When Pb substituting for Cd in AuCdSn2 in P-3m1 (1 in 9) is calculated with GGA-PBEsol, the a is 4.476 Å, the lattice parameter c is 5.721 Å, the mean dopant-site bond length (CN = 8) is 3.128 Å and the relative change in volume per atom is 1.587 %.

We ran DFT-LDA on a neutral Co vacancy in Heusler Co2MnGa in Fm-3m (32-atom cell, from the pure elements) (remark: doubtful: it includes the strain energy of another functional's geometry) and found that its ΔE<sub>f</sub> is 1.4 eV.